Computed values

optB88-vdW on rev-vdW-DF2 geometries gives an ordered monolayer of the alkyne C20H38 (R-C≡CH → RCC* + ½ H2, R = octadecyl) on clean ruthenium (0001) surface (remark: not checked against measurements; a small difference, which magnifies errors) a grafting energy per additional molecule between grafting densities of 3.97 and 4.54 nm⁻² (negative = favourable) of -3.4 eV and a grafting energy per additional molecule between grafting densities of 4.54 and 5.29 nm⁻² (negative = favourable) of -3.6 eV.

optB88-vdW//r2SCAN+rVV10 gives an inhibitor layer of butanethiol (bound by BuSH + Cl* → C4H9S* + HCl) on 2×1-reconstructed Si(100) with both atoms of each dimer terminated by one Cl apiece (1.18 nm² periodic slab model) (remark: r2SCAN+rVV10 missed its lab check on layers' densities and losses; this layer may not form) a differential reaction energy per molecule between coverages of 0 and 0.8 nm⁻² of 0.00 eV, a differential reaction energy per molecule between coverages of 0.8 and 1.7 nm⁻² of -0.04 eV, a differential reaction energy per molecule between coverages of 1.7 and 2.5 nm⁻² of -0.18 eV, a differential reaction energy per molecule between coverages of 2.5 and 3.4 nm⁻² of -0.07 eV, a differential reaction energy per molecule between coverages of 3.4 and 4.2 nm⁻² of -0.06 eV and a differential reaction energy per molecule between coverages of 4.2 and 5.1 nm⁻² of 0.21 eV.

r2SCAN+rVV10 predicts that an inhibitor layer of acetic acid (bound by AcOH + OH* → C2H3O2* + H2O) on wurtzite CoO(0001) with 5.7 bridging OH per nm² (a model of cobalt's native oxide) (1.40 nm² cell) (remark: this method missed its lab check on layers' densities and losses) has a differential reaction energy per molecule between coverages of 4.3 and 5 nm⁻² of -1.04 eV and a differential reaction energy per molecule between coverages of 5 and 5.7 nm⁻² of -0.92 eV.

BEEF-vdW on rev-vdW-DF2 geometries gives an ordered monolayer of the alcohol C12H26O (R-OH → RO* + H*, R = dodecyl, H* on a surface anion) on pristine (111) face of Cu2O (remark: not checked against measurements; a non-stoichiometric surface may be more stable; a small difference, which magnifies errors; at one density or more, not every molecule is bonded to the surface; at one density or more, protons moved, so the layer isn't quite the equation's product; at one density or more, includes a rearrangement of the surface) a grafting energy per additional molecule between grafting densities of 3.23 and 4.84 nm⁻² (negative = favourable) of -1.0 eV.

r2SCAN+rVV10 predicts that an inhibitor layer of 1,3-diisopropylimidazol-2-ylidene (bound by IiPr → C9H15N2* + ½ H2) on bare Mo(110) (1.54 nm² cell) (remark: this method missed its lab check on layers' densities and losses) has a differential reaction energy per molecule between coverages of 0 and 0.7 nm⁻² of -3.70 eV, a differential reaction energy per molecule between coverages of 0.7 and 1.3 nm⁻² of -3.32 eV and a differential reaction energy per molecule between coverages of 1.3 and 2 nm⁻² of -1.81 eV.

rev-vdW-DF2//r2SCAN+rVV10 predicts that an inhibitor layer of pyridine (bound by pyridine + H* → C5H6N*) on amorphous WO3 with 4.1 OH per nm² (a model of tungsten's native oxide) (1.46 nm² cell) (remark: r2SCAN+rVV10 missed its lab check on layers' densities and losses; one patch of a glass that a learned potential made; this layer may not form) has a differential reaction energy per molecule between coverages of 0 and 0.7 nm⁻² of -1.32 eV.

rev-vdW-DF2//r2SCAN+rVV10 predicts that an inhibitor layer of butyl(dimethylamino)dimethylsilane (bound by SiMe2(nBu)(NMe2) + H* → SiC6H15* + C2H7N) on amorphous HfO2 with 6.7 OH per nm² (1.19 nm² cell) (remark: r2SCAN+rVV10 missed its lab check on layers' densities and losses; one patch of a glass that a learned potential made) has a differential reaction energy per molecule between coverages of 0 and 0.8 nm⁻² of -1.23 eV, a differential reaction energy per molecule between coverages of 0.8 and 1.7 nm⁻² of -0.99 eV, a differential reaction energy per molecule between coverages of 1.7 and 2.5 nm⁻² of -0.82 eV and a differential reaction energy per molecule between coverages of 2.5 and 3.3 nm⁻² of -0.33 eV.

BEEF-vdW on rev-vdW-DF2 geometries predicts that an ordered monolayer of the phosphonic acid C11H25O3P (R-PO(OH)2 → RPO3H* + H*, R = undecyl, H* on a surface anion) on bare anatase TiO2(101) (remark: not checked against measurements; a small difference, which magnifies errors) has a grafting energy per additional molecule between grafting densities of 2.58 and 3.45 nm⁻² (negative = favourable) of -2.2 eV.

rev-vdW-DF2 gives an ordered monolayer of the carboxylic acid C13H26O2 (R-COOH → RCOO* + ½ H2, R = dodecyl) on clean copper (100) surface (remark: not checked against measurements; a small difference, which magnifies errors) a grafting energy per additional molecule between grafting densities of 3.94 and 4.51 nm⁻² (negative = favourable) of -1.9 eV and a grafting energy per additional molecule between grafting densities of 4.51 and 5.26 nm⁻² (negative = favourable) of -1.8 eV.

ωB97M-V//r2SCAN+rVV10 gives an inhibitor layer of hexafluoroacetylacetone (enol) (bound by Hhfac + OH* → C5HO2F6* + H2O) on SiOCH, modeled as methylated amorphous SiO2 with 2.8 Si-CH3 and 1.4 OH per nm² (1.45 nm² periodic slab model) (remark: r2SCAN+rVV10 missed its lab check on layers' densities and losses; another form might fill its gaps; one patch of a glass that a learned potential made; the slab may have a lower form; this layer may not form) a differential reaction energy per molecule between coverages of 0 and 0.7 nm⁻² of -0.07 eV and a differential reaction energy per molecule between coverages of 0.7 and 1.4 nm⁻² of 0.82 eV.

rev-vdW-DF2 gives an ordered monolayer of the thiol C8H18S (R-SH → RS* + ½ H2, R = octyl) on clean gold (111) surface (remark: not checked against measurements; without the metal adatoms that real thiolates bind; without the herringbone reconstruction; a small difference, which magnifies errors) a grafting energy per additional molecule between grafting densities of 3.92 and 4.58 nm⁻² (negative = favourable) of -1.2 eV and a grafting energy per additional molecule between grafting densities of 4.58 and 5.49 nm⁻² (negative = favourable) of -0.3 eV.

rev-vdW-DF2//r2SCAN+rVV10 predicts that an inhibitor layer of butylphosphonic acid (bound by BuPO3H2 → PC4H10O3* + ½ H2) on pristine Pt(111) (1.67 nm² periodic slab model) (remark: r2SCAN+rVV10 missed its lab check on layers' densities and losses) has a differential reaction energy per molecule between coverages of 0 and 0.6 nm⁻² of -0.79 eV, a differential reaction energy per molecule between coverages of 0.6 and 1.2 nm⁻² of -1.18 eV, a differential reaction energy per molecule between coverages of 1.2 and 1.8 nm⁻² of -1.20 eV, a differential reaction energy per molecule between coverages of 1.8 and 2.4 nm⁻² of -0.68 eV, a differential reaction energy per molecule between coverages of 2.4 and 3 nm⁻² of -0.84 eV and a differential reaction energy per molecule between coverages of 3 and 3.6 nm⁻² of -0.45 eV.

RPBE//r2SCAN+rVV10 predicts that an inhibitor layer of phenylphosphonic acid (bound by PhPO3H2 → PC6H6O3* + ½ H2) on pristine W(110) (1.48 nm² periodic slab model) (remark: r2SCAN+rVV10 missed its lab check on layers' densities and losses) has a differential reaction energy per molecule between coverages of 0 and 0.7 nm⁻² of -2.50 eV, a differential reaction energy per molecule between coverages of 0.7 and 1.3 nm⁻² of -2.40 eV, a differential reaction energy per molecule between coverages of 1.3 and 2 nm⁻² of -1.48 eV and a differential reaction energy per molecule between coverages of 2 and 2.7 nm⁻² of 0.65 eV.

r2SCAN+rVV10 on rev-vdW-DF2 geometries predicts that an ordered monolayer of the phosphonic acid C12H27O3P (R-PO(OH)2 → RPO3H* + ½ H2, R = dodecyl) on clean silver (111) surface (remark: not checked against measurements; a small difference, which magnifies errors) has a grafting energy per additional molecule between grafting densities of 3.47 and 3.97 nm⁻² (negative = favourable) of -2.6 eV and a grafting energy per additional molecule between grafting densities of 3.97 and 4.63 nm⁻² (negative = favourable) of -2.1 eV.

r2SCAN+rVV10 on rev-vdW-DF2 geometries gives an ordered monolayer of the thiol C11H24S (R-SH → RS* + H*, R = undecyl, H* on a surface anion) on bare α-Al2O3(0001) slab (remark: not checked against measurements; a small difference, which magnifies errors) a grafting energy per additional molecule between grafting densities of 2.56 and 3.41 nm⁻² (negative = favourable) of -2.0 eV and a grafting energy per additional molecule between grafting densities of 3.41 and 5.11 nm⁻² (negative = favourable) of -2.1 eV.

r2SCAN+rVV10 on rev-vdW-DF2 geometries gives an ordered monolayer of the silanetriol C2H8O3Si (O-H* + R-Si(OH)3 → O-Si(OH)2R* + H2O, R = ethyl) on OH/NH-terminated β-Si3N4(0001) (6.0 and 6.0 nm⁻², respectively) (remark: not checked against measurements; the silanes aren't cross-linked; a small difference, which magnifies errors) a grafting energy per additional molecule between grafting densities of 2.00 and 4.00 nm⁻² (negative = favourable) of -0.6 eV.

rev-vdW-DF2//r2SCAN+rVV10 predicts that an inhibitor layer of diethyl disulfide (bound by Et2S2 → 2 C2H5S*) on pristine (100) surface of TiN (1.78 nm² periodic slab model) (remark: r2SCAN+rVV10 missed its lab check on layers' densities and losses; its electronic state is in doubt) has a differential reaction energy per molecule between coverages of 2.2 and 2.8 nm⁻² of -2.14 eV and a differential reaction energy per molecule between coverages of 2.8 and 3.4 nm⁻² of -0.23 eV.

r2SCAN+rVV10 on rev-vdW-DF2 geometries gives an ordered monolayer of the thiol C10H5F17S (R-SH → RS* + ½ H2, R = 1H,1H,2H,2H-perfluorodecyl) on clean tantalum (110) surface (remark: not checked against measurements; a small difference, which magnifies errors) a grafting energy per additional molecule between grafting densities of 2.61 and 3.26 nm⁻² (negative = favourable) of -4.3 eV and a grafting energy per additional molecule between grafting densities of 3.26 and 3.72 nm⁻² (negative = favourable) of -3.1 eV.